Relaxed structures from a DFT study of one triplet O2 molecule in amorphous GeSe2

They can include metastable forms, forms that only their symmetry keeps from distorting, and reference structures, such as a clean host or a free molecule. Many lattices were held, and may come from another functional. Learned potentials proposed many of the starting structures, and made any amorphous part.

A cell of the film with one added O2 (34 Ge, 2 O and 68 Se atoms, net moment 2 μB), relaxed in r2SCAN+rVV10:
104
Lattice="14.4029 -0.4137 -0.1666 -0.4284 14.7986 0.2895 -0.1702 0.2859 14.8278" pbc="T T T"
Se 12.731 0.089 -0.137
Ge 5.523 6.897 0.275
Se 5.369 4.51 0.529
Se 8.919 5.437 0.495
Se 9.087 12.691 0.834
Se 9.655 1.9 1.015
Se 0.681 12.643 0.965
Se 5.684 11.39 1.124
Ge 6.91 13.391 1.361
Se 12.744 5.054 1.48
Ge 3.408 8.195 2.005
Se 13.547 8.92 2.143
Se 5.681 7.751 2.513
Se 0.718 1.452 2.578
Se 1.866 6.519 2.641
Ge 5.086 4.337 2.888
Ge 12.552 6.912 2.939
Se 2.572 10.115 3.049
Se 11.635 -0.245 3.104
Se 7.445 -0.107 3.06
Ge 4.46 11.534 3.144
Se 4.572 1.997 3.184
Se 3.411 13.634 3.243
Se 7.176 4.734 3.955
Se 10.431 7.233 4.009
Ge 2.326 2.056 4.139
Ge 3.298 5.465 4.159
Ge 13.841 -0.102 4.287
Se -0.243 12.732 4.34
Se 13.835 6.458 4.902
Se 5.982 11.026 4.896
Ge 10.419 0.025 5.068
Ge 1.885 13.321 5.091
Se 11.388 3.47 5.239
Ge 6.71 13.252 5.225
Se 9.344 2.197 5.273
Ge 6.377 1.777 5.369
Se 1.883 4.032 5.353
Se 4.361 6.844 5.753
Ge 11.916 7.462 5.877
Se 2.312 0.595 5.996
Ge 6.131 5.231 6.048
Se 12.068 9.83 6.026
Se 8.885 12.836 6.053
Se 1.569 9.986 6.688
Se 5.303 14.431 6.711
Se 12.155 0.346 6.828
Se 2.796 11.966 6.857
Se 5.382 3.227 7.063
Se 7.92 6.359 7.124
Ge 11.763 4.153 7.511
Ge 13.892 10.188 7.536
Se 13.968 3.4 7.962
Se 11.476 6.481 7.98
Se 1.672 6.777 8.197
Se 5.078 9.007 8.165
Se -0.186 12.911 8.25
Se 10.462 11.462 8.723
Ge 12.048 13.165 8.654
Ge 10.799 0.989 8.795
Se 8.632 0.091 8.936
Ge 6.737 7.415 8.88
Se 10.263 3.261 9.117
Se 6.662 11.505 9.06
Ge 3.623 7.561 9.361
Se 13.328 9.147 9.59
Ge 8.63 12.625 9.781
Se 2.4 0.281 10.024
Se 5.246 5.933 9.995
Ge 0.557 7.868 10.016
Se 8.562 8.312 10.11
Se 12.36 -0.139 10.208
Se 2.446 4.085 10.29
Ge 0.094 4.365 10.398
Se 5.994 0.074 10.887
Ge 7.315 10.174 10.944
Se 13.642 5.941 11.144
Se 2.506 8.679 11.114
Ge 1.866 2.105 11.475
Se 14.031 2.286 11.866
Se 8.623 11.84 12.028
Ge 3.4 14.568 12.144
Se 9.548 0.501 12.35
Se 5.607 9.396 12.388
Se -0.393 13.51 12.366
Se 7.207 3.416 12.52
Ge 7.234 1.029 12.661
Se 11.028 4.283 12.931
Se 3.341 12.3 12.872
Se 3.134 1.456 13.374
Se 7.003 7.711 13.465
Se 11.355 8.015 13.513
Se 0.449 9.833 13.518
Ge 1.096 12.146 13.618
Ge 9.004 3.697 14.055
O 1.837 4.542 14.198
O 1.005 5.441 14.244
Ge 12.977 13.053 14.349
Se 11.386 11.308 14.4
Se 3.319 8.26 14.471
Ge 10.184 0.272 14.619
Ge 11.048 5.958 14.614
Se 6.125 0.66 14.713
Ge 12.854 9.466 14.673

A cell of the film with one added O2 (34 Ge, 2 O and 68 Se atoms, net moment 2 μB), relaxed in r2SCAN+rVV10:
104
Lattice="14.4029 -0.4137 -0.1666 -0.4284 14.7986 0.2895 -0.1702 0.2859 14.8278" pbc="T T T"
Se 12.726 0.1 -0.118
Ge 5.503 6.888 0.251
Se 5.33 4.502 0.513
Se 8.892 5.459 0.477
Se 9.094 12.703 0.845
Se 9.649 1.92 1.019
Se 0.664 12.649 0.984
Se 5.675 11.395 1.127
O 9.304 8.808 1.243
Ge 6.912 13.39 1.371
Se 12.71 5.077 1.474
Ge 3.39 8.187 1.982
O 8.736 9.623 1.964
Se 13.465 8.949 2.155
Se 5.666 7.748 2.486
Se 0.707 1.434 2.605
Se 1.853 6.503 2.612
Ge 5.074 4.335 2.876
Ge 12.52 6.916 2.957
Se 2.562 10.104 3.045
Se 11.637 -0.247 3.126
Se 7.444 -0.103 3.066
Ge 4.45 11.527 3.147
Se 4.564 1.995 3.188
Se 3.404 13.629 3.257
Se 7.168 4.74 3.931
Ge 3.285 5.466 4.145
Se 10.422 7.201 4.082
Ge 2.322 2.052 4.153
Ge 13.841 -0.12 4.316
Se -0.236 12.716 4.375
Se 13.847 6.461 4.894
Se 5.979 11.028 4.896
Ge 10.42 0.023 5.088
Ge 1.891 13.318 5.117
Ge 6.705 13.256 5.23
Se 9.358 2.204 5.291
Se 11.414 3.454 5.268
Ge 6.379 1.784 5.364
Se 1.88 4.036 5.354
Se 4.353 6.854 5.729
Ge 11.939 7.447 5.913
Se 2.312 0.597 6.014
Ge 6.127 5.242 6.027
Se 12.084 9.819 6.045
Se 8.879 12.834 6.063
Se 1.59 9.993 6.734
Se 5.303 14.441 6.715
Se 12.16 0.347 6.846
Se 2.808 11.978 6.89
Se 5.384 3.242 7.052
Se 7.917 6.372 7.103
Ge 11.782 4.143 7.542
Ge 13.9 10.192 7.561
Se 13.981 3.383 8.003
Se 11.51 6.47 8.019
Se 5.076 9.02 8.141
Se 1.66 6.78 8.205
Se -0.176 12.913 8.28
Se 10.472 11.471 8.735
Ge 12.059 13.174 8.675
Ge 10.801 0.991 8.812
Se 8.633 0.092 8.947
Ge 6.732 7.426 8.859
Se 10.265 3.261 9.135
Se 6.666 11.509 9.052
Ge 3.619 7.58 9.344
Se 13.319 9.145 9.609
Ge 8.631 12.625 9.785
Se 2.41 0.271 10.039
Se 5.24 5.948 9.975
Ge 0.561 7.878 10.03
Se 8.556 8.315 10.098
Se 12.363 -0.128 10.23
Se 2.471 4.074 10.293
Ge 0.121 4.369 10.431
Se 6.003 0.052 10.897
Ge 7.308 10.175 10.937
Se 2.515 8.721 11.091
Se 13.694 5.944 11.197
Ge 1.888 2.1 11.488
Se 14.07 2.303 11.917
Se 8.613 11.835 12.03
Ge 3.41 14.556 12.157
Se 9.552 0.502 12.357
Se 5.596 9.399 12.375
Se -0.386 13.527 12.381
Se 7.2 3.411 12.515
Ge 7.237 1.025 12.667
Se 11.011 4.301 12.926
Se 3.336 12.292 12.897
Se 3.158 1.451 13.385
Se 6.986 7.703 13.443
Se 11.379 8.011 13.461
Se 0.438 9.842 13.54
Ge 1.088 12.153 13.639
Ge 8.992 3.71 14.053
Se 3.296 8.251 14.448
Se 11.371 11.326 14.374
Ge 12.969 13.065 14.357
Ge 10.18 0.288 14.629
Ge 11.022 5.984 14.601
Se 6.133 0.662 14.723
Ge 12.824 9.475 14.67

A cell of the film with one added O2 (34 Ge, 2 O and 68 Se atoms, net moment 2 μB), relaxed in r2SCAN+rVV10:
104
Lattice="14.4029 -0.4137 -0.1666 -0.4284 14.7986 0.2895 -0.1702 0.2859 14.8278" pbc="T T T"
Ge 5.518 6.88 0.26
Se 5.346 4.494 0.523
Se 8.91 5.462 0.508
Se 9.084 12.738 0.787
Se 9.65 1.929 1.01
Se 0.681 12.677 0.969
Se 5.705 11.397 1.118
Se 12.754 5.063 1.45
Ge 6.911 13.41 1.354
Ge 3.402 8.183 1.98
Se 13.501 8.929 2.177
Se 5.677 7.751 2.491
Se 0.698 1.43 2.6
Se 1.862 6.506 2.623
O 8.998 10.126 2.763
Ge 5.077 4.327 2.884
Ge 12.557 6.886 2.952
Se 2.569 10.114 3.01
Se 7.457 -0.104 3.062
Ge 4.461 11.528 3.128
Se 4.56 1.988 3.185
Se 3.409 13.627 3.244
O 9.957 10.608 3.356
Se 11.201 14.52 3.4
Se 7.166 4.726 3.949
Se 10.44 7.138 4.046
Ge 2.317 2.042 4.148
Ge 3.289 5.458 4.152
Ge 13.83 -0.139 4.3
Se -0.239 12.705 4.35
Se 13.857 6.444 4.908
Se 5.975 11.022 4.887
Ge 10.421 0.008 5.077
Ge 1.888 13.307 5.097
Ge 6.702 13.249 5.222
Se 9.363 2.191 5.281
Se 11.418 3.438 5.254
Se 1.877 4.025 5.35
Ge 6.372 1.773 5.365
Se 4.354 6.84 5.742
Ge 11.933 7.436 5.892
Se 2.304 0.58 6.004
Ge 6.122 5.225 6.045
Se 12.07 9.808 6.023
Se 8.872 12.83 6.068
Se 1.568 9.978 6.694
Se 5.293 14.425 6.707
Se 12.167 0.339 6.827
Se 2.799 11.953 6.864
Se 5.372 3.222 7.059
Se 7.913 6.344 7.127
Ge 11.777 4.139 7.527
Ge 13.888 10.179 7.539
Se 13.979 3.396 7.993
Se 11.492 6.465 7.998
Se 1.667 6.774 8.213
Se 5.082 9.008 8.154
Se -0.178 12.9 8.257
Se 10.475 11.464 8.721
Ge 12.061 13.167 8.661
Ge 10.801 0.984 8.792
Se 8.635 0.083 8.935
Ge 6.733 7.412 8.879
Se 10.263 3.255 9.121
Se 6.67 11.503 9.062
Ge 3.621 7.575 9.36
Se 13.312 9.137 9.591
Ge 8.64 12.619 9.78
Se 2.397 0.268 10.034
Se 5.237 5.943 10.002
Ge 0.56 7.88 10.028
Se 8.564 8.305 10.106
Se 12.365 -0.132 10.213
Se 2.461 4.071 10.283
Ge 0.113 4.374 10.423
Se 5.997 0.073 10.895
Ge 7.323 10.171 10.946
Se 2.509 8.728 11.094
Se 13.692 5.95 11.195
Ge 1.874 2.1 11.479
Se 14.055 2.307 11.905
Se 8.644 11.831 12.024
Ge 3.403 14.563 12.151
Se 9.54 0.549 12.328
Se 5.613 9.399 12.389
Se -0.406 13.499 12.366
Se 7.184 3.444 12.527
Ge 7.224 1.055 12.665
Se 10.998 4.322 12.915
Se 3.338 12.299 12.889
Se 3.14 1.454 13.379
Se 7.009 7.709 13.466
Se 11.34 8.047 13.521
Se 0.446 9.841 13.553
Ge 1.09 12.156 13.631
Ge 8.988 3.729 14.056
Se 3.31 8.231 14.447
Se 11.381 11.33 14.441
Ge 12.973 13.072 14.354
Ge 10.182 0.317 14.594
Ge 11.033 5.985 14.61
Se 12.559 0.4 14.686
Se 6.12 0.685 14.721
Ge 12.842 9.48 14.698

A cell of the film with one added O2 (34 Ge, 2 O and 68 Se atoms, net moment 2 μB), relaxed in r2SCAN+rVV10:
104
Lattice="14.4029 -0.4137 -0.1666 -0.4284 14.7986 0.2895 -0.1702 0.2859 14.8278" pbc="T T T"
Ge 5.522 6.883 0.283
Se 5.365 4.498 0.548
Se 8.917 5.428 0.508
Se 9.086 12.7 0.831
Se 0.702 12.678 0.941
Se 9.659 1.906 1.004
Se 5.669 11.414 1.085
Ge 6.908 13.403 1.347
Se 12.756 5.04 1.452
Ge 3.4 8.197 1.989
Se 13.573 8.889 2.151
Se 5.67 7.759 2.514
Se 0.694 1.438 2.602
Se 1.864 6.531 2.662
Ge 5.084 4.33 2.907
Ge 12.564 6.88 2.933
Se 2.557 10.138 2.992
Se 11.628 -0.246 3.104
Se 7.432 -0.101 3.05
Ge 4.442 11.555 3.101
Se 4.554 1.993 3.19
Se 3.392 13.653 3.224
Se 7.162 4.722 3.995
Se 10.439 7.223 3.974
Ge 2.311 2.053 4.151
Ge 3.298 5.466 4.17
Ge 13.83 -0.142 4.293
Se -0.235 12.706 4.335
Se 5.959 11.028 4.845
Se 13.814 6.42 4.918
Ge 10.414 0.032 5.067
Ge 1.888 13.318 5.087
Se 11.368 3.48 5.242
Ge 6.697 13.245 5.205
Se 9.334 2.197 5.276
Se 1.859 4.038 5.345
Ge 6.345 1.747 5.378
O 8.647 9.407 5.607
Se 4.369 6.821 5.783
Ge 11.9 7.468 5.861
Se 2.292 0.587 6.002
Se 12.1 9.836 5.985
Se 8.873 12.845 6.045
Ge 6.101 5.171 6.095
Se 1.582 9.984 6.67
Se 5.277 14.393 6.702
Se 12.164 0.358 6.813
O 8.518 9.491 6.826
Se 2.817 11.959 6.841
Se 5.303 3.165 7.063
Se 7.918 6.186 7.229
Ge 11.725 4.174 7.516
Ge 13.906 10.19 7.516
Se 13.939 3.453 7.968
Se 11.419 6.504 7.966
Se 1.701 6.785 8.208
Se 5.152 8.963 8.159
Se -0.165 12.913 8.237
Ge 12.073 13.182 8.642
Se 10.492 11.475 8.688
Ge 10.799 0.994 8.783
Se 8.641 0.072 8.94
Ge 6.762 7.351 8.935
Se 10.233 3.26 9.115
Se 6.693 11.482 9.086
Ge 3.65 7.578 9.371
Se 13.321 9.138 9.558
Ge 8.664 12.609 9.783
Se 2.399 0.269 9.998
Ge 0.587 7.901 10.012
Se 5.228 5.936 10.077
Se 12.37 -0.121 10.197
Se 2.446 4.069 10.222
Se 8.587 8.261 10.16
Ge 0.104 4.395 10.4
Se 6.003 0.056 10.88
Ge 7.357 10.149 10.964
Se 2.53 8.77 11.073
Se 13.717 5.977 11.19
Ge 1.871 2.105 11.434
Se 14.056 2.318 11.876
Se 8.699 11.807 12.022
Ge 3.399 14.563 12.119
Se 9.545 0.504 12.342
Se -0.417 13.488 12.346
Se 5.641 9.41 12.419
Se 7.199 3.422 12.512
Ge 7.232 1.033 12.653
Se 3.331 12.295 12.842
Se 11.01 4.305 12.909
Se 3.136 1.46 13.338
Se 7.019 7.707 13.495
Se 11.329 8.038 13.54
Se 0.45 9.831 13.525
Ge 1.09 12.147 13.602
Ge 8.999 3.701 14.046
Ge 12.982 13.061 14.344
Se 3.316 8.228 14.456
Se 11.398 11.314 14.461
Ge 10.184 0.277 14.61
Ge 11.039 5.962 14.611
Se 12.561 0.382 14.679
Se 6.126 0.678 14.707
Ge 12.86 9.46 14.689

A cell of the film with one added O2 (34 Ge, 2 O and 68 Se atoms, net moment 2 μB), relaxed in r2SCAN+rVV10:
104
Lattice="14.4029 -0.4137 -0.1666 -0.4284 14.7986 0.2895 -0.1702 0.2859 14.8278" pbc="T T T"
Se 12.785 0.108 -0.099
Ge 5.561 6.91 0.284
Se 5.375 4.526 0.537
Se 8.959 5.471 0.494
Se 9.173 12.719 0.873
Se 9.705 1.936 1.047
Se 0.657 12.621 1.055
Se 5.848 11.345 1.204
Ge 6.993 13.394 1.406
Se 12.777 5.072 1.482
Ge 3.458 8.209 2.029
Se 13.579 8.943 2.145
Se 5.734 7.761 2.524
Se 0.744 1.514 2.6
Se 1.912 6.537 2.663
Ge 5.125 4.356 2.899
Ge 12.59 6.93 2.942
Se 11.658 -0.198 3.131
Se 7.494 -0.088 3.095
Se 2.637 10.136 3.069
Se 4.617 2.019 3.209
Ge 4.533 11.545 3.164
Se 3.473 13.649 3.184
Se 7.227 4.749 3.946
Se 10.473 7.248 4.023
Ge 2.368 2.088 4.156
Ge 3.347 5.486 4.183
Ge 13.87 -0.059 4.299
Se -0.244 12.783 4.298
Se 13.881 6.476 4.901
Se 6.025 11.055 4.949
Ge 1.906 13.342 5.001
Ge 10.448 0.069 5.098
Se 9.388 2.248 5.3
Se 11.451 3.497 5.271
Ge 6.753 13.28 5.267
Ge 6.432 1.799 5.395
Se 1.953 4.052 5.4
Se 4.422 6.874 5.76
Ge 11.964 7.473 5.886
Se 2.35 0.58 5.971
Ge 6.199 5.263 6.043
Se 12.107 9.839 6.068
Se 8.931 12.877 6.098
Se 1.607 9.989 6.646
Se 2.83 11.972 6.733
Se 5.335 14.461 6.739
Se 12.197 0.379 6.845
Se 5.457 3.267 7.081
Se 7.984 6.417 7.1
Ge 11.832 4.172 7.544
Ge 13.955 10.193 7.548
Se 14.025 3.385 7.985
Se 11.56 6.505 8.003
Se 1.722 6.8 8.179
Se 5.111 9.026 8.218
Se -0.148 12.937 8.191
Ge 12.106 13.193 8.656
Ge 10.862 1.012 8.83
Se 10.532 11.482 8.756
Ge 6.793 7.432 8.877
Se 8.695 0.109 8.99
Se 10.326 3.285 9.147
Se 6.736 11.52 9.068
Ge 3.682 7.519 9.373
Se 13.466 9.196 9.645
O 3.355 11.871 9.842
Ge 8.696 12.637 9.811
Se 5.327 5.894 9.945
Ge 0.619 7.836 10.035
Se 2.483 0.236 10.11
Se 8.606 8.317 10.133
O 2.203 11.502 10.055
Se 12.446 -0.116 10.221
Se 2.515 4.067 10.269
Ge 0.163 4.349 10.414
Se 6.061 0.046 10.943
Ge 7.356 10.185 10.957
Se 13.666 5.918 11.129
Se 2.579 8.476 11.222
Ge 1.963 2.109 11.502
Se 14.135 2.296 11.917
Se 8.667 11.84 12.054
Ge 3.487 14.575 12.246
Se 9.616 0.518 12.384
Se 5.639 9.409 12.392
Se -0.296 13.571 12.435
Se 7.245 3.413 12.549
Ge 7.301 1.029 12.699
Se 11.061 4.295 12.938
Se 3.45 12.382 13.172
Se 3.243 1.529 13.411
Se 7.038 7.723 13.469
Se 11.43 8.02 13.49
Se 0.508 9.878 13.527
Ge 1.155 12.188 13.718
Ge 9.043 3.718 14.076
Se 11.418 11.31 14.365
Ge 13.001 13.061 14.384
Se 3.355 8.281 14.498
Ge 11.089 5.979 14.611
Ge 10.243 0.307 14.656
Ge 12.904 9.483 14.668
Se 6.197 0.656 14.756

A cell of the film with one added O2 (34 Ge, 2 O and 68 Se atoms, net moment 2 μB), relaxed in r2SCAN+rVV10:
104
Lattice="14.4029 -0.4137 -0.1666 -0.4284 14.7986 0.2895 -0.1702 0.2859 14.8278" pbc="T T T"
Ge 5.568 6.9 0.287
Se 5.323 4.518 0.514
Se 8.9 5.454 0.583
Se 9.003 12.768 0.769
Se 0.718 12.901 0.821
Se 9.576 1.931 0.946
Se 5.58 11.465 0.996
Ge 6.817 13.46 1.269
Se 12.699 4.971 1.472
Ge 3.418 8.204 1.965
Se 13.651 8.749 2.229
Se 5.681 7.757 2.525
Se 0.657 1.405 2.563
Se 1.863 6.537 2.598
Ge 5.045 4.324 2.866
Se 7.389 -0.06 2.978
Ge 12.54 6.79 2.979
Se 2.542 10.132 2.964
Se 4.508 1.987 3.123
Ge 4.423 11.551 3.051
Se 3.38 13.652 3.189
Se 11.214 14.505 3.304
Se 7.132 4.693 3.94
Se 10.432 7.247 4.014
Ge 2.281 2.04 4.101
Ge 3.265 5.464 4.125
Ge 13.814 -0.207 4.231
Se -0.207 12.652 4.318
Se 6.003 11.027 4.743
Ge 10.44 -0.006 4.983
Se 13.751 6.224 4.956
Ge 1.907 13.307 5.068
Ge 6.689 13.26 5.122
Se 9.34 2.149 5.225
Se 11.316 3.508 5.206
Ge 6.315 1.751 5.314
Se 1.814 4.029 5.281
Se 4.327 6.814 5.749
Ge 11.923 7.431 5.891
Se 12.275 9.783 5.888
Se 8.866 12.815 5.934
Se 2.271 0.589 5.962
Ge 6.066 5.165 6.03
Se 12.208 0.38 6.695
Se 1.722 9.966 6.729
Se 5.29 14.389 6.654
Se 2.914 11.98 6.802
Se 5.274 3.166 7.011
Se 7.889 6.205 7.123
Ge 11.676 4.164 7.498
Ge -0.387 10.609 7.66
Se 13.905 3.498 7.969
Se 11.383 6.491 7.987
Se 1.679 6.806 8.214
Se 5.175 8.938 8.187
Se -0.037 12.927 8.19
Se 10.659 11.477 8.396
Ge 12.191 13.221 8.515
Ge 10.773 0.941 8.668
Ge 6.749 7.264 8.902
Se 10.169 3.195 9.053
Se 6.903 11.345 9.108
Se 8.256 14.68 9.216
Ge 3.646 7.563 9.373
Se 13.347 9.182 9.527
Ge 8.908 12.447 9.713
Se 2.137 0.361 10.023
Se 5.19 5.869 10.032
Ge 0.585 7.931 10.026
Se 12.395 -0.106 10.085
Se 8.65 8.023 10.106
Se 2.336 4.138 10.358
Ge -0.01 4.466 10.414
Se 5.692 0.561 10.754
Ge 7.605 9.984 10.943
Se 2.546 8.756 11.091
Se 13.642 6.064 11.194
Ge 1.66 2.167 11.505
Se 9.287 11.426 11.84
Se 13.837 2.402 11.871
O 6.04 12.463 12.146
Se 13.682 12.809 12.107
Ge 3.214 14.678 12.081
Se 9.367 0.533 12.24
Se 5.826 9.384 12.387
Se 7.137 3.568 12.508
Ge 7.084 1.182 12.584
Se 3.183 12.361 12.678
Se 10.93 4.391 12.886
O 6.671 12.896 13.112
Se 2.868 1.439 13.409
Se 7.124 7.673 13.546
Ge 0.985 12.184 13.545
Se 11.305 8.087 13.638
Se 0.464 9.838 13.656
Ge 8.936 3.778 14.04
Ge 12.886 13.07 14.34
Se 3.398 8.29 14.431
Ge 10.065 0.326 14.493
Se 12.448 0.42 14.528
Se 5.996 0.727 14.634
Ge 11.012 5.983 14.644
Ge 12.866 9.455 14.813
Se 11.392 11.32 14.858

A cell of the film with one added O2 (34 Ge, 2 O and 68 Se atoms, net moment 2 μB), relaxed in r2SCAN+rVV10:
104
Lattice="14.4688 0.1733 -0.3084 0.1747 14.6776 0.3222 -0.3135 0.3205 15.156" pbc="T T T"
Ge 10.167 3.68 0.064
Ge 1.474 3.266 0.325
Se 0.723 5.537 0.472
Se 4.124 7.566 0.554
Se 11.582 9.07 0.601
Ge 2.452 9.232 0.614
Se 6.341 12.516 0.554
Se 12.187 4.721 0.825
Ge 14.341 0.944 0.855
Ge 4.774 14.397 0.935
Ge 6.81 2.911 1.224
Se 8.205 9.963 1.555
Se 0.244 13.053 1.578
Se 10.321 13.104 1.57
Se 12.232 1.502 1.857
Se 6.069 5.098 1.928
Se 9.083 2.816 1.976
Se 5.614 1.173 2.25
Se 1.53 2.003 2.341
Ge 10.156 8.741 2.484
Se 1.386 9.53 2.713
Ge 5.629 11.993 2.735
Se 9.396 6.551 2.824
Ge 11.552 5.553 2.945
Se 3.701 13.308 2.871
Se 5.269 9.64 3.045
Ge 9.114 11.718 3.06
Se 13.299 7.13 3.206
Ge 11.609 14.232 3.226
Ge 3.211 9.657 4.206
Ge 6.135 4.621 4.261
Se 7.342 12.604 4.323
Se 10.423 10.169 4.352
Se 9.922 0.268 4.592
Se 13.165 13.054 4.568
Se 11.502 3.965 4.72
Se 7.307 2.621 4.798
Se 3.955 4.024 5.068
Se 2.607 11.583 5.455
Se 7.044 6.436 5.631
Ge 13.285 7.58 5.551
Se 3.44 7.768 5.596
Se 14.294 9.724 5.557
Ge 5.28 2.305 6.018
Se 4.658 14.765 6.21
Ge 11.706 13.86 6.291
Se 11.093 7.621 6.447
Ge 10.588 5.324 6.463
Ge 1.552 8.293 6.943
Se 10.636 11.883 7.146
Se 8.29 5.219 7.152
Se 0.35 6.267 7.3
Se 12.575 0.653 7.433
Ge 3.15 11.358 7.751
Ge 3.268 0.217 7.938
Se 5.531 11.554 7.874
Ge 10.462 1.847 8.016
Se 2.117 2.302 7.967
Se 5.988 2.779 8.221
Se 11.769 4.142 8.242
Se 1.766 13.214 8.333
Se 2.268 9.454 8.895
Se 3.774 5.837 8.969
Se 12.843 9.293 9.027
Ge 3.891 3.46 9.069
Ge 9.846 12.357 9.33
Se 8.154 14.022 9.629
Ge 6.049 12.852 9.802
Se 8.904 10.259 9.883
Se 9.828 6.973 10.221
Se 10.964 1.316 10.385
Se 4.551 14.586 10.352
Ge 11.117 5.011 10.503
Se 11.757 12.954 10.62
Ge 11.946 7.919 10.741
Ge 12.882 10.889 10.774
O 0.219 1.194 10.931
Se 7.762 3.597 10.89
O 1.1 0.366 11.137
Ge 3.76 5.552 11.347
Se 13.145 5.947 11.3
Se 3.712 3.18 11.417
Ge 9.992 3.073 11.549
Se 0.619 11.481 11.51
Se 5.807 11.66 11.841
Ge 8.015 10.883 11.998
Se 2.068 6.932 12.243
Se 11.89 9.537 12.468
Se 5.608 6.408 12.614
Ge 7.155 4.645 12.932
Se 7.996 8.918 13.326
Se 9.368 12.266 13.44
Se 10.438 2.256 13.721
Se 14.143 2.381 13.922
Ge 0.558 11.322 13.859
Se 3.147 0.672 13.979
Se 8.912 5.805 14.029
Se 6.436 2.722 14.073
Se 13.34 13.005 14.402
Ge 2.476 6.282 14.533
Se 0.172 9.043 14.527
Se 3.302 4.044 14.578
Ge 9.342 10.289 14.699
Se 2.731 11.618 14.723

A cell of the film with one added O2 (34 Ge, 2 O and 68 Se atoms, net moment 2 μB), relaxed in r2SCAN+rVV10:
104
Lattice="14.4688 0.1733 -0.3084 0.1747 14.6776 0.3222 -0.3135 0.3205 15.156" pbc="T T T"
Ge 10.181 3.697 0.049
Ge 1.51 3.22 0.354
Se 0.769 5.491 0.541
Se 4.139 7.548 0.574
Se 11.564 9.036 0.587
Ge 2.455 9.201 0.632
Se 6.342 12.483 0.56
Se 12.199 4.734 0.813
Ge 14.373 0.897 0.869
Ge 4.801 14.382 0.947
Ge 6.84 2.893 1.22
Se 8.2 9.942 1.557
Se 0.283 13.011 1.615
Se 10.314 13.094 1.56
Se 12.241 1.471 1.807
Se 6.089 5.081 1.912
Se 9.114 2.822 1.968
Se 5.662 1.148 2.256
Se 1.556 1.953 2.372
Ge 10.153 8.726 2.484
Se 1.393 9.508 2.732
Ge 5.631 11.973 2.745
Se 9.401 6.536 2.836
Ge 11.563 5.553 2.939
Se 3.717 13.304 2.883
Se 5.275 9.624 3.068
Ge 9.114 11.705 3.052
Se 13.301 7.141 3.205
Ge 11.605 14.225 3.211
Ge 6.138 4.615 4.246
Ge 3.217 9.65 4.226
Se 10.432 10.164 4.343
Se 7.349 12.586 4.326
Se 9.917 0.269 4.57
Se 13.161 13.055 4.561
Se 11.527 3.97 4.717
Se 7.312 2.62 4.801
Se 3.951 4.013 5.025
Se 2.614 11.582 5.465
Se 7.03 6.432 5.627
Ge 13.288 7.592 5.551
Se 3.45 7.771 5.629
Se 14.304 9.734 5.566
Ge 5.275 2.311 6.005
Se 4.66 14.768 6.203
Ge 11.7 13.87 6.277
Ge 10.594 5.336 6.445
Se 11.094 7.634 6.44
Ge 1.553 8.3 6.963
Se 8.297 5.22 7.133
Se 10.641 11.897 7.148
Se 0.342 6.277 7.311
Se 12.564 0.678 7.406
Ge 3.157 11.364 7.764
Ge 3.261 0.22 7.923
Se 5.537 11.581 7.877
Ge 10.454 1.873 7.993
Se 2.097 2.295 7.955
Se 5.971 2.818 8.203
Se 11.768 4.16 8.226
Se 1.764 13.215 8.336
O 6.5 7.94 8.916
Se 2.279 9.461 8.912
Se 3.7 5.824 8.982
Se 12.844 9.318 9.028
Ge 3.864 3.454 9.066
Ge 9.855 12.39 9.329
Se 8.162 14.059 9.604
O 5.919 8.495 9.841
Ge 6.06 12.889 9.797
Se 8.912 10.296 9.88
Se 9.823 7 10.199
Se 4.549 14.614 10.338
Se 10.975 1.343 10.359
Ge 11.106 5.036 10.481
Se 11.762 12.978 10.626
Ge 11.943 7.937 10.733
Ge 12.88 10.907 10.783
Se 7.756 3.596 10.879
Se 13.133 5.962 11.29
Se 3.713 3.159 11.415
Ge 3.735 5.532 11.361
Ge 9.993 3.092 11.528
Se 0.615 11.491 11.544
Se 5.818 11.722 11.848
Ge 8.01 10.9 11.995
Se 2.054 6.905 12.283
Se 11.89 9.544 12.471
Se 5.589 6.378 12.63
Ge 7.153 4.63 12.929
Se 7.969 8.923 13.303
Se 9.372 12.257 13.454
Se 10.473 2.287 13.698
Se 14.192 2.335 13.938
Ge 0.549 11.287 13.89
Se 3.178 0.67 13.995
Se 8.901 5.813 14.02
Se 6.468 2.696 14.071
Se 0.174 9.003 14.546
Se 13.325 12.94 14.476
Se 3.328 4.007 14.585
Ge 2.499 6.246 14.565
Ge 9.326 10.268 14.693
Se 2.727 11.585 14.738
